HI adsorbed on Mo(110) precovered with 8.9 Cl per nm² (1.12 nm² cell) was studied in rev-vdW-DF2 (remark: this method missed its lab check on clean surfaces; an adsorbed state may be short-lived; it binds differently on the clean surface), where its change in adsorption energy from the clean surface (positive if weaker) equals 0.71 eV.
NH₂* on Ru(0001) at an EtCp precoverage of 1.9 nm⁻² (surface cell area 1.59 nm²) was studied in rev-vdW-DF2 (remark: this method missed its lab check on clean surfaces; the clean surface's cell may differ in width), where its change in adsorption energy from the clean surface (positive if weaker) equals 0.23 eV.
Within optB88-vdW//rev-vdW-DF2, NH3 adsorbed on Ir(111) precovered with 1.9 (EtCp) per nm² (1.61 nm² cell) (remark: the same calculation in rev-vdW-DF2 missed its lab check on clean surfaces; the clean surface's cell may differ in width) is found to have a change in adsorption energy from the clean surface (positive if weaker) of 0.33 eV.
NH₂NH adsorbed on a (111) rhodium surface already carrying 1.9 acetylacetonate groups per square nanometer (1.57 nm² cell, acac: acetylacetonate) was studied in rev-vdW-DF2 (remark: this method missed its lab check on clean surfaces; the clean surface's cell may differ in width), where its change in adsorption energy from the clean surface (positive if weaker) equals -0.06 eV.